DFT results

| compound | symmetry | system | theory | result |
|---|---|---|---|---|
| Zn$_2$SnGeP$_4$ | I-4, #82 | - | MACE-MPA-0 (machine-learned potential) | heat of formation -0.2 eV atom⁻¹ |
| dolomite CaMgC$_2$O$_6$ | - | +0.5% uniaxial strain along [0001] | DFT (LDA) | elastic strain energy 0.069 meV per atom; σ$_{uniaxial}$ (tensile > 0) 0.427 GPa |
| TaMoGa | I4mm | - | hybrid DFT (HSE06) | bulk modulus B$_0$ 208 GPa |
| CaPdAg | Imma, #74 | - | PET-OMat-S (machine-learned potential) | G$_H$ 28.35 GPa; VRH Young's modulus 75.46 GPa; Poisson's ratio (Voigt–Reuss–Hill average) 0.331; longitudinal wave velocity of the polycrystalline aggregate 4.068 km/s; transverse sound velocity v$_t$ of the polycrystalline aggregate 2.045 km/s; θ$_D$ from the mean sound velocity 248.4 K |